First-principles data

When BaLa3Ag4 in P4/mmm is calculated with r²SCAN, the elastic constant (C11) is 71.1 GPa, the elastic constant (C12) is 30.2 GPa, the elastic constant (C13) is 35.2 GPa, the elastic constant (C33) is 70.5 GPa, the elastic constant (C44) is 17.6 GPa and the elastic constant (C66) is 12.9 GPa. When Y2TaNbGe2 in P-4m2 is calculated with r²SCAN, the elastic constant (C11) is 165 GPa, the elastic constant (C12) is 123 GPa, the elastic constant (C13) is 56.6 GPa, the elastic constant (C33) is 188 GPa, the elastic constant (C44) is 70.0 GPa and the elastic constant (C66) is 113 GPa.